r2SCAN+SOC predicts that monoclinic KAs$_2$F$_7$ (space group P2$_1$/c) has a spin splitting of the valence band of 0.00 meV, a valence-band spin-splitting coefficient α of 0.00 eV Å, a spin-splitting energy ΔE (CB) of 0.00 meV and a spin-splitting parameter α of the conduction band of 0.00 eV Å.

r2SCAN+SOC gives cubic BaSrBiInO$_6$ (space group F$\bar{4}$3m) a spin splitting of the valence band of 0.00 meV and a spin-splitting energy ΔE (CB) of 0.00 meV.

r2SCAN+SOC predicts that monoclinic CsRbCN$_2$ (space group Cm) has a spin splitting of the valence band of 0.00 meV and a spin-splitting energy ΔE (CB) of 0.00 meV.

r2SCAN+SOC gives monoclinic RbSeH (space group P2$_1$/m) a spin splitting of the valence band of 0.00 meV, a valence-band spin-splitting coefficient α of 0.00 eV Å, a spin-splitting energy ΔE (CB) of 0.00 meV and a spin-splitting parameter α of the conduction band of 0.00 eV Å.

r2SCAN+SOC predicts that monoclinic Sn$_2$P$_2$Se$_6$ (tin hexaselenohypodiphosphate) (space group P2$_1$/c) has a spin splitting of the valence band of 0.00 meV, a valence-band spin-splitting coefficient α of 0.00 eV Å, a spin-splitting energy ΔE (CB) of 0.00 meV and a spin-splitting parameter α of the conduction band of 0.00 eV Å.

r2SCAN+SOC gives trigonal W$_2$MoS$_6$ (space group P3m1) a spin splitting of the valence band of 0.00 meV and a spin-splitting energy ΔE (CB) of 3 meV.

r2SCAN+SOC predicts that monoclinic BaYBS$_4$ (space group P2$_1$/m) has a spin splitting of the valence band of 0.00 meV, a valence-band spin-splitting coefficient α of 0.00 eV Å, a spin-splitting energy ΔE (CB) of 0.00 meV and a spin-splitting parameter α of the conduction band of 0.00 eV Å.

r2SCAN+SOC predicts that orthorhombic RbTiBr$_5$ (space group Imm2) has a spin splitting of the valence band of 0.00 meV, a valence-band spin-splitting coefficient α of 0.06 eV Å and a spin-splitting energy ΔE (CB) of 8 meV.

r2SCAN+SOC predicts that Y6ZnSi2S14 (space group P3) has a spin splitting of the valence band of 29 meV and a spin-splitting energy ΔE (CB) of 0.00 meV.

r2SCAN+SOC gives Zn2CsHP2O8 (space group #64) a spin splitting of the valence band of 0.00 meV, a valence-band spin-splitting coefficient α of 0.00 eV Å, a spin-splitting energy ΔE (CB) of 0.00 meV and a spin-splitting parameter α of the conduction band of 0.00 eV Å.

r2SCAN+SOC predicts that Dion–Jacobson potassium calcium niobate (space group P2$_1$/m) has a spin splitting of the valence band of 0.00 meV, a valence-band spin-splitting coefficient α of 0.00 eV Å, a spin-splitting energy ΔE (CB) of 0.00 meV and a spin-splitting parameter α of the conduction band of 0.00 eV Å.

r2SCAN+SOC gives rhombohedral Na$_3$VO$_4$·3H$_2$O (space group R3) a spin splitting of the valence band of 0.00 meV, a spin-splitting energy ΔE (CB) of 5 meV and a spin-splitting parameter α of the conduction band of 0.10 eV Å.

r2SCAN+SOC predicts that tetragonal Ca(AsF$_6$)$_2$ (calcium hexafluoroarsenate) (space group P$\bar{4}$m2) has a spin splitting of the valence band of 0.00 meV and a spin-splitting energy ΔE (CB) of 0.00 meV.

r2SCAN+SOC predicts that orthorhombic NbAtCl$_3$ (space group Immm) has a spin splitting of the valence band of 0.00 meV, a valence-band spin-splitting coefficient α of 0.00 eV Å, a spin-splitting energy ΔE (CB) of 0.00 meV and a spin-splitting parameter α of the conduction band of 0.00 eV Å.

r2SCAN+SOC gives monoclinic BaPbI$_4$ (space group C2/m) a spin splitting of the valence band of 0.00 meV, a valence-band spin-splitting coefficient α of 0.00 eV Å, a spin-splitting energy ΔE (CB) of 0.00 meV and a spin-splitting parameter α of the conduction band of 0.00 eV Å.

r2SCAN+SOC predicts that trigonal PbNbVO$_6$ (space group P3) has a spin splitting of the valence band of 0.00 meV and a spin-splitting energy ΔE (CB) of 55 meV.

r2SCAN+SOC gives LiGeTaO5 (space group C2/c) a spin splitting of the valence band of 0.00 meV, a valence-band spin-splitting coefficient α of 0.00 eV Å, a spin-splitting energy ΔE (CB) of 0.00 meV and a spin-splitting parameter α of the conduction band of 0.00 eV Å.

r2SCAN+SOC gives trigonal Mg$_2$In$_2$SeS$_4$ (space group P$\bar{3}$m1) a spin splitting of the valence band of 0.00 meV, a valence-band spin-splitting coefficient α of 0.00 eV Å, a spin-splitting energy ΔE (CB) of 0.00 meV and a spin-splitting parameter α of the conduction band of 0.00 eV Å.

r2SCAN+SOC predicts that orthorhombic CsLi$_2$P (space group Pmmn) has a spin splitting of the valence band of 0.00 meV, a valence-band spin-splitting coefficient α of 0.00 eV Å, a spin-splitting energy ΔE (CB) of 0.00 meV and a spin-splitting parameter α of the conduction band of 0.00 eV Å.

r2SCAN+SOC gives monoclinic P$_{11}$H$_3$ (space group Cm) a spin splitting of the valence band of 1 meV and a spin-splitting energy ΔE (CB) of 0.00 meV.

r2SCAN+SOC gives monoclinic C$_5$H$_6$AgNO$_3$ (space group P2$_1$/c) a spin splitting of the valence band of 0.00 meV, a valence-band spin-splitting coefficient α of 0.00 eV Å, a spin-splitting energy ΔE (CB) of 0.00 meV and a spin-splitting parameter α of the conduction band of 0.00 eV Å.

r2SCAN+SOC gives C12H12N4 (space group P21/c) a spin splitting of the valence band of 0.00 meV, a valence-band spin-splitting coefficient α of 0.00 eV Å, a spin-splitting energy ΔE (CB) of 0.00 meV and a spin-splitting parameter α of the conduction band of 0.00 eV Å.

r2SCAN+SOC predicts that Rb4K2Be2O5 (space group C2/m) has a spin splitting of the valence band of 0.00 meV, a valence-band spin-splitting coefficient α of 0.00 eV Å, a spin-splitting energy ΔE (CB) of 0.00 meV and a spin-splitting parameter α of the conduction band of 0.00 eV Å.

r2SCAN+SOC predicts that LaAgF4 (space group P4/mmm) has a spin splitting of the valence band of 0.00 meV, a valence-band spin-splitting coefficient α of 0.00 eV Å, a spin-splitting energy ΔE (CB) of 0.00 meV and a spin-splitting parameter α of the conduction band of 0.00 eV Å.